| formula | space group | system | theory | result | observed |
|---|---|---|---|---|---|
| Li₃Bi intermetallic | P6₃/mmc, hexagonal | - | PBEsol | lowest ω_opt(Γ) (< 0 if imaginary) 37.95 1/cm | - |
| HfO₂ (hafnium oxide) | Pbca, orthorhombic | - | PBE | lowest ω_opt(Γ) (< 0 if imaginary) 79.12 1/cm; average electronic part of the relative permittivity 4.829; polarization-averaged long-wavelength refractive index 2.197 | HfO2 (phase not stated): electronic permittivity = 4 (from refractive index squared), refractive index = 1.95 (infrared) |
| KLiSnN₂ (potassium lithium tin nitride) | P4̄m2, tetragonal | - | PBEsol | lowest ω_opt(Γ) (< 0 if imaginary) 90.22 1/cm | - |
| BN | P6̄m2, hexagonal | - | LDA | lowest ω_opt(Γ) (< 0 if imaginary) 55.29 1/cm | - |
| Ba₃ZrHf₂O₉ (barium zirconium hafnium oxide) | P4/mmm, tetragonal | +0.5% biaxial strain in the (001) plane | PBEsol | lowest ω_opt(Γ) (< 0 if imaginary) 64.74 1/cm; average electronic part of the relative permittivity 4.793; polarization-averaged long-wavelength refractive index 2.189; double refraction (n_e − n_o) 0.001 | - |
| ZrSSe | - | nanosheet | GFN1-xTB (tight binding) | lowest ω_opt(Γ) (< 0 if imaginary) 120.5 1/cm | - |
| KCdBi intermetallic | P4/nmm, tetragonal | on the lattice of KMgBi | PBEsol | lowest ω_opt(Γ) (< 0 if imaginary) 26.51 1/cm | - |
| InAlSe3 | Cm | - | SevenNet-l3i5+D3(BJ) (machine-learned potential) | lowest ω_opt(Γ) (< 0 if imaginary) 34.40 1/cm | - |
| WC-type NbN | P-6m2 | -2.4% biaxial strain in the (0001) plane, other dimensions held | PBE | lowest ω_opt(Γ) (< 0 if imaginary) 542.9 1/cm | - |
| CuAu-ordered CuInSe₂ | - | +2% biaxial strain in the (001) plane | WC | lowest ω_opt(Γ) (< 0 if imaginary) 49.88 1/cm | - |
| SiGe | P6̄m2, hexagonal | +1.6% uniaxial strain along [11-20], other dimensions held | GFN1-xTB (tight binding) | lowest ω_opt(Γ) (< 0 if imaginary) 48.14 1/cm | - |
| NaCuBr₂ (sodium copper bromide) | P4/mmm, tetragonal | - | PET-MAD-S 1.6 (machine-learned potential) | lowest ω_opt(Γ) (< 0 if imaginary) -82.63 1/cm | - |
| Hg₂Zn₆S₇Se | P3m1, trigonal | - | SevenNet-0 (machine-learned potential) | lowest ω_opt(Γ) (< 0 if imaginary) 20.85 1/cm | - |
| zinc blende CuBr | - | +2% biaxial strain in the (111) plane, other dimensions held | PBE | lowest ω_opt(Γ) (< 0 if imaginary) 102.6 1/cm | - |
| In2Al2SbAs3 | R3m | - | PET-OMat-S (machine-learned potential) | lowest ω_opt(Γ) (< 0 if imaginary) 31.82 1/cm | - |
| B2 VRu | Pm3̄m, cubic | +1% biaxial strain in the (001) plane | PBE | lowest ω_opt(Γ) (< 0 if imaginary) 61.37 1/cm | - |
| TaNbP2 | P-6m2 | at 16 GPa | r²SCAN | lowest ω_opt(Γ) (< 0 if imaginary) 203.9 1/cm | - |
| Mg₅ZnO₆ (magnesium zinc oxide) | P31m, trigonal | at 20 GPa | PBEsol | lowest ω_opt(Γ) (< 0 if imaginary) 145.7 1/cm; average electronic part of the relative permittivity 3.142; polarization-averaged long-wavelength refractive index 1.773; double refraction (n_e − n_o) 0.025 | - |
| rhombohedral perovskite KNbO₃ | - | -2.4% uniaxial strain along [11-20], other dimensions held | PBE | lowest ω_opt(Γ) (< 0 if imaginary) 172.0 1/cm | - |
| Ti₃Nb₃C₄ (titanium niobium carbide) | P3̄m1, trigonal | - | MACE-MPA-0 (machine-learned potential) | lowest ω_opt(Γ) (< 0 if imaginary) -77.01 1/cm | - |
| ferroelectric LiNbO3 | R3c | +3% biaxial strain in the (0001) plane | LDA | lowest ω_opt(Γ) (< 0 if imaginary) 135.1 1/cm | - |
| MgCdZnO3 | P3m1 | +1.5% uniaxial strain along [0001] | PET-OMAD-S (machine-learned potential) | lowest ω_opt(Γ) (< 0 if imaginary) 60.25 1/cm | - |
| Ga₄AsSb₃ | Amm2, orthorhombic | - | PET-OMAD-S (machine-learned potential) | lowest ω_opt(Γ) (< 0 if imaginary) 39.77 1/cm | - |
| HfTa₂WC₄ (hafnium tantalum tungsten carbide) | R3m, rhombohedral | - | MACE-MPA-0 (machine-learned potential) | lowest ω_opt(Γ) (< 0 if imaginary) 49.48 1/cm | - |
| KInSn₂O₆ (potassium indium tin oxide) | P4/mmm, tetragonal | - | MACE-MPA-0 (machine-learned potential) | lowest ω_opt(Γ) (< 0 if imaginary) -146.8 1/cm | - |
| wurtzite CuCl | P6₃mc, hexagonal | +0.5% biaxial strain in the (0001) plane | GFN1-xTB (tight binding) | lowest ω_opt(Γ) (< 0 if imaginary) 50.48 1/cm | - |
| Li₃VO₄ (lithium vanadium oxide) | Pmn2₁, orthorhombic | +1.5% biaxial strain in the (001) plane, other dimensions held | PBEsol | lowest ω_opt(Γ) (< 0 if imaginary) 141.1 1/cm; average electronic part of the relative permittivity 3.208; polarization-averaged long-wavelength refractive index 1.791 | - |
| LiHNb₂O₆ | R3, rhombohedral | - | PBE | lowest ω_opt(Γ) (< 0 if imaginary) -1462 1/cm | - |
| orthorhombic SiSe2 | Ibam | - | PET-MAD-S 1.6+D3(BJ) (machine-learned potential) | lowest ω_opt(Γ) (< 0 if imaginary) 51.80 1/cm | - |
| Ta₂MoOs intermetallic | Fm3̄m, cubic | +3% biaxial strain in the (001) plane | SevenNet-l3i5 (machine-learned potential) | lowest ω_opt(Γ) (< 0 if imaginary) 95.86 1/cm | - |
| HfRuN2 | P-6m2 | - | PBE | lowest ω_opt(Γ) (< 0 if imaginary) -431.9 1/cm | - |
| AuLiSe | P4/mmm | - | PBE | lowest ω_opt(Γ) (< 0 if imaginary) -82.94 1/cm | - |